Computed values

Hf3C2Cl2 (R-3m); r²SCAN; modulus of elasticity in shear 35 GPa; Young's modulus (Y) 87 GPa
Sc3HfN4 (Pm-3m); r²SCAN; modulus of elasticity in shear 184 GPa; Young's modulus (Y) 438 GPa
CaCuO2 (C2/m); r2SCAN+U; modulus of elasticity in shear 60 GPa; Young's modulus (Y) 154 GPa
La3BeTiTe3S4 (P63); r²SCAN; modulus of elasticity in shear 27 GPa; Young's modulus (Y) 70 GPa
Fe9Ga2Ge3Te8 (P-6m2); r²SCAN; modulus of elasticity in shear 14 GPa; Young's modulus (Y) 38 GPa
ZrCoRuIn (F-43m); r2SCAN+rVV10; modulus of elasticity in shear 89 GPa; Young's modulus (Y) 224 GPa
Ti2Re3Al2 (I4/mmm); r²SCAN; modulus of elasticity in shear 70 GPa; Young's modulus (Y) 190 GPa
KRaHgAs (F-43m); r2SCAN+rVV10; modulus of elasticity in shear 16 GPa; Young's modulus (Y) 40 GPa
NaBiFeTaO6 (R3); r2SCAN+U; modulus of elasticity in shear 64 GPa; Young's modulus (Y) 163 GPa
TlSbSeS (P-1); r2SCAN+rVV10; modulus of elasticity in shear 10 GPa; Young's modulus (Y) 26 GPa
Sc2Rh4InAl (P4/mmm); GGA-PBEsol; modulus of elasticity in shear 86 GPa; Young's modulus (Y) 222 GPa
NiCu3Be4 (I4/mmm); r²SCAN; modulus of elasticity in shear 81 GPa; Young's modulus (Y) 209 GPa
LiLaAlSbO6 (P312); r²SCAN; modulus of elasticity in shear 68 GPa; Young's modulus (Y) 180 GPa
In3Se4 (C2/m); r²SCAN; modulus of elasticity in shear 10 GPa; Young's modulus (Y) 26 GPa
MoTc2Ga (Fm-3m); GGA-PBEsol; modulus of elasticity in shear 82 GPa; Young's modulus (Y) 222 GPa
copper chromium diselenide (R3m); r2SCAN+rVV10; modulus of elasticity in shear 37 GPa; Young's modulus (Y) 97 GPa
TlW2SbO8 (P-1); r²SCAN; modulus of elasticity in shear 16 GPa; Young's modulus (Y) 41 GPa
InSb2O6 (P42/mnm); GGA-PBEsol; modulus of elasticity in shear 67 GPa; Young's modulus (Y) 178 GPa
scandium monogermanide (Cmcm); r²SCAN; modulus of elasticity in shear 64 GPa; Young's modulus (Y) 158 GPa
NbNi4Zn (F-43m); r²SCAN; modulus of elasticity in shear 92 GPa; Young's modulus (Y) 241 GPa
RbKNaAlH2F4 (P42/mmc); r²SCAN; modulus of elasticity in shear 28 GPa; Young's modulus (Y) 69 GPa
6R-tantalum disulfide; r2SCAN+rVV10; modulus of elasticity in shear 36 GPa; Young's modulus (Y) 89 GPa
rocksalt neodymium monotelluride; r2SCAN+rVV10; modulus of elasticity in shear 25 GPa; Young's modulus (Y) 66 GPa
LiNb3 (P4/mmm); GGA-PBEsol; modulus of elasticity in shear 19 GPa; Young's modulus (Y) 51 GPa
W4Ni4BeB3 (Pm); r²SCAN; modulus of elasticity in shear 178 GPa; Young's modulus (Y) 450 GPa
SnSi4N6 (P21/m); r²SCAN; modulus of elasticity in shear 60.9 GPa; Young's modulus (Y) 151 GPa
Pb2MgMoO6 (Pnma); r2SCAN+U; modulus of elasticity in shear 54 GPa; Young's modulus (Y) 136 GPa
Sc3Hf6Ir6PdPt2Bi3Sb6 (Imm2); r²SCAN; modulus of elasticity in shear 66 GPa; Young's modulus (Y) 171 GPa
LiCu2Bi8Sb (P3m1); r2SCAN+rVV10; modulus of elasticity in shear 14 GPa; Young's modulus (Y) 36 GPa
RuOsGa2Al2 (P4mm); r²SCAN; modulus of elasticity in shear 137 GPa; Young's modulus (Y) 332 GPa
ZrSn2Se4 (R-3m); r2SCAN+rVV10; modulus of elasticity in shear 17 GPa; Young's modulus (Y) 42 GPa
LaCd2ZnP3 (Cmcm); GGA-PBEsol; modulus of elasticity in shear 37 GPa; Young's modulus (Y) 94 GPa